DFT results

gas-phase dissociative electron attachment e⁻ + InMe(tBu) → InMe⁻ + tBu / B2GP-PLYP-D3(BJ)//ωB97X-D3(BJ) (remark: not checked against measurements) / thermochemical threshold energy at 0 K: 0.54 eV
CHCHO(ads) → HCO(ads) + CH(ads) on Ru(0001) / rev-vdW-DF2 (remark: not checked against measurements) / reaction energy (each species adsorbed separately): -0.20 eV
hydrogen-terminated Si(111) surface with one H atom bonded to each topmost Si, reaction Si-H* + AlMe3 → Si-AlMe2* + CH4 (ligand exchange on a hydrogen-ended surface), simulation cell of area 1.15 nm² / transition-state theory on r²SCAN+rVV10 (remark: not checked against measurements) / log10 of the rate of crossing the barrier in s⁻¹ (from the gas at 1 Torr, per free site, 100 °C): -8.0 / log10 of the rate of crossing the barrier in s⁻¹ (from the gas at 1 Torr, per free site, 200 °C): -6.3 / log10 of the rate of crossing the barrier in s⁻¹ (from the gas at 1 Torr, per free site, 300 °C): -5.1 / log10 of the rate of crossing the barrier in s⁻¹ (from the gas at 1 Torr, per free site, 400 °C): -4.3 / log10 of the rate constant of crossing the barrier in s⁻¹ (from the adsorbed state, 100 °C): -1.3 / log10 of the rate constant of crossing the barrier in s⁻¹ (from the adsorbed state, 200 °C): 1.4
gas-phase reaction Nb(NtBu)(NEt2)3 + H2O → Nb(NtBu)(NEt2)2(OH) + HNEt2 / ωB97M-V//PBE0-D3(BJ) (remark: not checked against measurements; the reactants first form a complex; the barrier from the reactants' complex may be much higher) / activation enthalpy at 298 K (one step, from separated reactants): -8.6 kJ/mol / Gibbs energy of activation at 298 K and 1 bar (one step, from separated reactants): 45 kJ/mol / Gibbs energy of activation at 500 K and 1 bar (one step, from separated reactants): 80 kJ/mol / Gibbs energy of activation at 700 K and 1 bar (one step, from separated reactants): 114 kJ/mol
Ta₂N in P3̄m1, randomly located tantalum vacancy defects (V_Ta), Ta-site fraction 9%, overall site fraction 6.1/100 / DFT-PBEsol / density of states at the Fermi level: 0.39 states/(eV atom)
2,2,6,6-tetramethyl-3,5-heptanedione (enol) adsorbed on bare W(110), intact molecule, surface coverage 0.67 nm^-2 / r²SCAN+rVV10 / shortest bond from adsorbate C to surface W: 2.20 Å / shortest bond from adsorbate H to surface W: 2.15 Å / shortest bond from adsorbate O to surface W: 2.00 Å / largest change in C-O bond length on adsorption: 0.160 Å / largest change in C-C bond length on adsorption: 0.123 Å / largest change in C-H bond length on adsorption: 0.029 Å
aqueous reaction of H₃PO₄ with SiF₃–N(SiH₃)₂ (a molecular model of silicon nitride) to cleave the Si–N linkage, with 3 extra explicit water molecules and 1 M etchant, via an associative route / ωB97M-V/SMD//B3LYP-D4 (remark: this method missed its lab check; ωB97M-V's Si-N barriers are far below those from measured etch rates) / Gibbs energy barrier at 25 °C (largest rise from the reactants or any minimum reached first): 44.0 kJ/mol / log10 of the Eyring rate per bond in s⁻¹ (25 °C, 1 mol/L of etchant): 5.1 / log10 of the second-order Eyring rate constant per bond in L mol⁻¹ s⁻¹ (25 °C, dilute limit): 5.1
Re(0001) bearing 1.0 terrace Cl per nm², etch step *ReCl2 + *Cl → ReCl3(g) (the Re is an adatom, and takes Cl from the terrace), cell area 1.05 nm² / rev-vdW-DF2//r²SCAN+rVV10 (remark: not checked against measurements; the open-shell product is less sure) / reaction energy (to the separated products): 6.44 eV / desorption energy of the gaseous product: 5.42 eV
elementary step N₂H₄* → 2NH₂* on TiN(100) (N/Ti-terminated) / harmonic transition-state theory on rev-vdW-DF2 (remark: this method missed its lab check on barriers) / log10 of the forward rate constant in s⁻¹ (200 °C): 9.8 / log10 of the forward rate constant in s⁻¹ (300 °C): 10.5 / log10 of the forward rate constant in s⁻¹ (400 °C): 10.9 / log10 of the backward rate constant in s⁻¹ (300 °C, per site at unit coverages): -5.3 / log10 of the reaction probability per collision from the gas (300 °C): 0.0
clean Rh(111), C atom (bonded to 2 H and 2 C) of intact adsorbed EtCOOH, adsorbed at a surface density of 1.01 × 10¹⁴ per cm² / r²SCAN+rVV10 / bond length C-H: 1.09 Å / shortest bond length C-C: 1.50 Å / longest bond length C-C: 1.52 Å / height above the adsorbate-free surface's top heavy atom: 4.5 Å
a 4-layer stack of WSe2 in AbA BcB AbA BcB stacking, sites lettered from the bottom, anions in capitals, doped by two symmetric gates, carriers at 300 K, atoms held fixed / DFT (LDA) (remark: not checked against measurements) / share of the carriers on layer 3 from the bottom with 1×10¹³ holes per cm²: 0.35 / share of the carriers on layer 4 from the bottom with 1×10¹³ holes per cm²: 0.11 / share of the carriers on layer 1 from the bottom with 0.3×10¹³ holes per cm²: 0.12 / share of the carriers on layer 2 from the bottom with 0.3×10¹³ holes per cm²: 0.44 / share of the carriers on layer 3 from the bottom with 0.3×10¹³ holes per cm²: 0.35 / share of the carriers on layer 4 from the bottom with 0.3×10¹³ holes per cm²: 0.09
low-density amorphous InGaZnO₄ (5.53 g/cm³), O atom (bonded to 2 Ga and 1 Zn at 1.85 to 1.96 Å), quenched structure 4, no defects / LAK on r²SCAN geometries (remark: such values missed their lab check; a learned potential made the glass) / quadrupole coupling C_Q of ¹⁷O: 4.87 MHz